Simulation summary

A Ta dopant on a W site in WAl<sub>4</sub> [#87] (1 out of 5) was studied in DFT-PBE, where its length of lattice vector a equals 6.561 Å, its unit-cell edge length c equals 3.624 Å, its mean distance between the dopant and its 12 nearest neighbours equals 2.827 Å and its relative change in volume per atom equals 1.192 %. The (010) surface of CV2 [Pbcn] (11.4 Å film) was studied in DFT (LDA) (remark: doubtful: it includes the strain energy of another functional's geometry), where its surface energy σ equals 3.91 J/m^2.